formula & space group & theory & calculated band gap [eV] \\
\hline
AlSBr & P21/m & DD-RSH-CAM & 5.24 \\